Computed values

monoclinic AsGa<sub>4</sub>NP<sub>2</sub> (Cm), (010)-oriented surface, film thickness 5.6 Å | HSE06 | conduction band minimum below the vacuum level 4.44 eV
CoGeTe (Pbca), (001) surface, 5.5 Å film | HSE06 | conduction band minimum below the vacuum level 4.70 eV
tetragonal CuPdV<sub>2</sub> (P4/mmm), neutral missing vanadium atom (Va<sub>V</sub>), 32 atoms per supercell | HSE06 | N(E) within ~0.4 eV of E<sub>F</sub> 0.634 states/eV per atom
monoclinic Fe<sub>2</sub>O<sub>4</sub>Y (P2/m), Ni substituting for Fe (NiFe), 1 in every 8 substituted | r2SCAN+rVV10 (remark: doubtful: the moment doesn't fit the electron count, so bands are partly filled on this k-mesh) | net magnetic moment of the simulation cell (spin only) 3.702 Bohr magnetons | largest on-site spin moment 3.795 Bohr magnetons
rhombohedral GaO<sub>3</sub>Y (R-3c) | r2SCAN | enthalpy of formation -2.95 eV per atom
rhombohedral AlBa<sub>2</sub>Mg<sub>3</sub> (R-3m) | SG4 | N(E) within ~0.4 eV of E<sub>F</sub> 0.800 states/eV per atom
Au2SnBi (Pmmn), (001) surface, 7.8 Å film | WC | calculated E<sub>gap</sub> 0.00 eV
CaIrAlGa5 (P4mm) | SevenNet-0 (machine-learned potential) | G<sub>H</sub> 11.05 GPa | isotropic Young's modulus in the Voigt–Reuss–Hill (VRH) scheme 31.51 GPa | maximum phonon frequency at Γ (simulation cell) 321.7 1/cm | ΔH<sub>mix</sub> relative to CaIrGa<sub>6</sub> (P4/mmm) and CaIrAl<sub>6</sub> (P4/mmm) 29.87 meV/atom | ν (Hill average) 0.426 | v<sub>L</sub> (polycrystal) 3.626 km s⁻¹
Cu2GeSTe2 (Imm2), (100) surface, 8.3 Å film | r2SCAN | N(E) within ~0.2 eV of E<sub>F</sub> 0.548 states/eV per atom
orthorhombic GeInLa<sub>2</sub> (Amm2) | HSE06 | calculated E<sub>gap</sub> 0.00 eV
tetragonal Al<sub>2</sub>Gd<sub>2</sub>O<sub>7</sub>Sr (I4/mmm) | PBEsol | lattice parameter along the a axis 3.703 angstrom | lattice parameter c 19.58 angstrom [experimental value: a = 3.707, c = 19.8 Å (Sr3Ti2O7 type, powder)]
monoclinic O<sub>6</sub>SnTa<sub>2</sub> (C2/c), Nb substituting for Sn (NbSn), 1 in every 4 substituted | HSEsol | calculated widest DOS gap near the Fermi level E<sub>F</sub> 1.901 eV | calculated highest occupied to lowest unoccupied eigenvalue gap 0.990 eV | net magnetic moment of the simulation cell (spin only) 3 Bohr magnetons | largest on-site spin moment 1.357 Bohr magnetons
cubic Mo<sub>15</sub>Ta (Pm-3m), neutral H in an interstitial position (H<sub>i</sub>), supercell size: 32 atoms, chemical potential limit: Ta-rich | r2SCAN | defect formation enthalpy ΔH<sub>f</sub> 0.55 eV
cubic CuNi<sub>3</sub>O (Pm-3m), neutral antisite Ni on the Cu sublattice (NiCu), 40 atoms per supercell | AM05 | N(E) within ~0.4 eV of E<sub>F</sub> 1.201 states/eV per atom | spin polarization near E<sub>F</sub> -13.76 % | largest on-site spin moment 0.614 Bohr magnetons
orthorhombic Al<sub>2</sub>CaS<sub>2</sub>Se<sub>2</sub> (Cccm), neutral missing Ca atom (VCa), 56 atoms per supercell | DD-PBE0 (remark: doubtful) | net magnetic moment of the simulation cell (spin only) 2 Bohr magnetons
Pb3SnS3Se (Cm), neutral Pb-on-Sn antisite (next to 6 S), 48-atom cell, from the pure elements | PBEsol | defect formation enthalpy ΔH<sub>f</sub> -0.19 eV